Simulation summary

the reaction Ti(CH3NCH2)(N(CH3)2)Cl2* → Ti(N(CH3)2)Cl2* + CH3NCH2* on Al-terminated Al3Ti(110)
functional: r²SCAN+rVV10//rev-vdW-DF2
remark: this method puts whole depositions too far uphill
energy change of the surface reaction, each species adsorbed on its own: 0.28 eV

the gas-phase dissociative ionization e⁻ + SnMe3(SiCl3) → SnMe2(SiCl3)⁺ + CH3 + 2 e⁻
functional: PBE0-D3(BJ)//ωB97X-D3(BJ)
remark: not checked against measurements
thermodynamic energy threshold E_thr at 0 K: 9.60 eV

4H-SiC (P6_3mc, #186), beryllium-for-carbon substitution, lattice site of multiplicity 2 and Wyckoff letter a, bonded to 4 Si, bond lengths averaging 1.89 Å
functional: DD-RSH-CAM
ZPL for capture of a valence-band hole (initial charge state -1): 1.81 eV
relaxation energy E_rel (hole capture, initial charge -1): 0.39 eV
mean phonon energy E_ph for capture of a hole by the -1 charge state: 83 meV
lower limit on the Huang–Rhys factor for hole capture by a center of charge -1: 4.7
classical hole capture barrier (q = -1): 1.28 eV
photoluminescence peak energy for radiative recombination of a valence-band hole with the defect in charge state -1: 1.42 eV

Br–Cl bond cleavage on electron attachment to gas-phase BrCl giving Cl⁻ and neutral Br
functional: r²SCAN-D4//ωB97X-D3(BJ)
remark: not checked against measurements
thermodynamic energy threshold E_thr at 0 K: -1.33 eV

borophosphosilicate glass with a 3:2:14 molar ratio of boron to phosphorus to silicon (model composition Si28B6P4O75), reaction P-O + H2 → P-H + H-O of one molecule with one P-O bond, minimum over the sampled bonds of this type
functional: r²SCAN+rVV10
remark: this method missed its lab check on reaction energies; the glass is a bond-switching model
overall reaction energy from the free gas molecule and guest-free glass to the product (negative if downhill): -0.23 eV

SiH3(NMe2) adsorbed on bare MgO(100), undissociated, 0.71 molecules/nm²
functional: rev-vdW-DF2//r²SCAN+rVV10
remark: not checked against measurements
E_ad (negative values indicate attraction to the surface): -0.86 eV

a 4-atom In cluster on α-cristobalite SiO2(101) with 4.9 F per nm², unreacted with the surface
functional: DFT-PBEsol
remark: the same calculation in r2SCAN+rVV10 missed its lab check
energy of the heaped or upright form less the flat-lying form: -0.01 eV

gaseous HfF4(py), name: tetrafluoro(pyridine)hafnium
functional: ωB97X-D3(BJ)
Hirshfeld partial charge on hafnium: 0.88 e
Hirshfeld atomic charge of each F: -0.29 e
Hirshfeld charge on the pyridine ligand: 0.28 e

Al substituting for Co at the Σ11 (113)[1-10] symmetric tilt grain boundary in fluorite CoSi2, areal solute density 1.07 atoms/nm²
functional: DFT-r2SCAN
minimum Al-Co distance: 2.50 Å
minimum Al-Si distance: 2.51 Å
extra boundary-normal displacement of the grains compared with the clean boundary (positive = expansion): 0.08 Å

dissociative (e,2e) reaction of gas-phase SnCl3(NH2) leading to neutral SnCl2(NH2) and the Cl⁺ ion
functional: B2GP-PLYP-D3(BJ)//ωB97X-D3(BJ)
remark: not checked against measurements
thermodynamic energy threshold E_thr at 0 K: 16.42 eV

orthorhombic TiRuSi (Ima2, #46), relaxed using the r2SCAN functional, c the shortest axis and b the longest
functional: r²SCAN + Boltzmann transport with a constant mean free path
remark: this method missed its lab check; a component's sign depends on the scattering that is assumed; the bands' parts of the mean Hall coefficient nearly cancel, so unequal scattering could change even its sign; so anisotropic that a polycrystal's value can lie far from the mean
ordinary R_H (B ∥ a, B → 0, 295 K): 0.354 ×10⁻¹⁰ m³/C
low-field ordinary Hall constant at 295 K for a field applied along the b direction (positive if hole-like): 6.07 ×10⁻¹⁰ m³/C
initial slope dρ_H/dB of the ordinary Hall resistivity at 295 K for B ∥ c (negative if electron-like): -11.6 ×10⁻¹⁰ m³/C
ordinary ⟨R_H⟩ (295 K, B → 0, orientation average): -1.74 ×10⁻¹⁰ m³/C

fluorinated β-Ga2O3(010), with 2.9 terminal F and 8.7 bridging F per nm², etch step *GaF3 + HF(g) → *GaF3-F + H (on 1 O) (HF splitting its H-F bond), 1.37 nm² cell
functional: r²SCAN+rVV10
remark: not checked against measurements; the surface is metastable, as it has a lower form
ΔE‡ relative to the adsorbed reactants: 1.09 eV
E_TS (relative to separated reactants): -0.30 eV
backward barrier: 0.66 eV

the reaction CH2CH* → CH2* + CH* on Si-terminated TaSi2(10-12)
functional: r²SCAN+rVV10//rev-vdW-DF2
remark: the same calculation in rev-vdW-DF2 missed its lab check
energy barrier for the surface reaction from the adsorbed initial state: 0.85 eV

the reaction Ta(CH3O)2(NH)* → Ta(CH3OH)(CH3O)N* on N-terminated ε-TaN(10-11)
functional: harmonic transition-state theory on r²SCAN+rVV10//rev-vdW-DF2
remark: the same calculation in rev-vdW-DF2 missed its lab check on barriers
log10 of the rate constant of the forward reaction in s⁻¹ at 200 °C: -7.3
log10 of the rate constant of the forward reaction in s⁻¹ at 300 °C: -3.8
log10 of the rate constant of the forward reaction in s⁻¹ at 400 °C: -1.4
common logarithm of the rate constant of the back reaction in s⁻¹ at 300 °C: 8.8

a-InGaZnO (In:Ga:Zn = 3:2:1), Ga atom (neighbours O at 1.88, 1.88 and 1.92 Å; H at 1.66 Å; nearest metal In at 2.96 Å; 1.66 Å from the defect) at an O vacancy holding one H (charge 0; as H on metal; the missing O was bonded to 2 In, 1 Ga and 1 Zn; nearest metals Ga at 1.9 Å, In at 2.4 Å, Zn at 2.5 Å, In at 2.6 Å and In at 3.6 Å)
functional: DFT-r2SCAN
remark: a learned potential made the glass; it may ionize in a larger cell; this form is never the stable one in HSE06
atomic s spin population ρ_s in the PAW sphere: -0.004 electrons
p-projected spin density integrated over the atomic PAW sphere: 0.013 electrons
local d spin magnetization in the PAW sphere: 0.015 electrons

the (107)[010] symmetric tilt grain boundary in C11b MoSi2
functional: DFT-r2SCAN
remark: not checked against measurements
excess energy of the grain boundary per unit area: 2.127 J m⁻²
ΔV/A: 0.28 Å

2H-WS2 (P63/mmc), Sb on W's site
functional: DD-RSH-CAM
remark: a charge may not be stable; this method missed its lab check
lowest stable charge state: -2 e

ligand-exchange equilibrium [Hf(OH)2(H2O)6]²⁺ + H4SiO4 ⇌ [Hf(H3SiO4)(OH)(H2O)5]²⁺ + 2 H2O in water, ligand, in any protonation state: silicate
functional: ωB97M-V/SMD//B3LYP-D4 with 12 explicit outer waters
remark: not checked against measurements, and ωB97M-V/SMD's mean absolute error on binding constants is 1.8 log units
logarithm of the equilibrium constant (log_10 K) at 25 °C: 2.2
standard molar Gibbs energy of reaction at 25 °C: -12.7 kJ/mol

M-phase (P21/c) HfO2 (010) film with 6 layers of metal ions and vacuum on both sides, HF coverage of 1 per 26 Å² on each side
functional: r²SCAN+rVV10
remark: not checked against measurements; sensitive to the arrangement of H; the k-mesh can miss a band edge
ionisation energy I (mean of top and bottom faces): 7.88 eV
electron affinity χ (two-surface average): 3.15 eV
calculated band gap (counting any surface states): 4.74 eV

C_O in the Pt(111)/a-HfO2/Pt(111) stack, d = 1.2 Å from the electrode's outermost plane, interface 1, 2 Hf + 1 Pt coordination, 9.9×10¹³ cm^-2
functional: DFT-HSE06
remark: one site in one model; the defect moves or rebonds away from this site; includes another atom's leaving its site; includes a wider rearrangement of the stack; run without spin; not checked against measurements
defect formation energy at the Fermi energy of the electrode relative to graphite and O2 molecules: 2.42 eV

pristine Cu(100), N atom (in C2H6N; bonded to 2 C, and to 2 Cu of the surface) of the adsorbed product of the step SiMe3(NMe2) → SiMe3* + NMe2*, 0.99 nm⁻² coverage
functional: r²SCAN on r²SCAN+rVV10 geometries
remark: the product may have lower forms
Bader charge on N in the ground state: -1.14 e
Bader charge of N with the core hole (hole charge included): -1.15 e
Bader electrons gained by the adsorbate upon core-hole creation (overestimates the charge transfer): 0.62

free-standing (001) slab of polar orthorhombic (Pca21) HfO2 with 6 cation layers, c as the polar axis, (1×2) cell, adsorbates: 2 OH⁻ (positive face) and 2 H⁺ (negative face), defects per 52 Å² cell: 2 Al_Hf and 1 V_O, dopant site: outermost cation layer at the negative polar face
functional: one-shot HSE06 on r²SCAN+rVV10 orbitals and geometries
remark: the same calculation in r2SCAN+rVV10 missed its lab check; the doped film is only metastable with the dopants in the middle
dopant segregation energy referenced to the central layers of the film (negative values favour segregation): -0.929 eV per Al

Rh(PF3)2 adsorbed on Rh(211)
functional: optB88-vdW//rev-vdW-DF2
remark: the same calculation in rev-vdW-DF2 missed its lab check; some starts fell apart, so it may be short-lived
formation energy taking Rh(s), HF(g), PH3(g) and H2(g) as the reference states: -6.24 eV

bare C54-TiSi2(001), O atom (bonded to H and C, and to Ti of the surface) of intact adsorbed EtOH, coverage 0.64 per nm²
functional: r²SCAN+rVV10
remark: the thin slab distorts; the surface is metastable, as it has a lower form
length of the O–H bond: 0.97 Å
length of the O–C bond: 1.45 Å
bond length between adsorbate O and surface Ti: 2.14 Å
vertical distance above the highest heavy atom of the adsorbate-free surface: 2.2 Å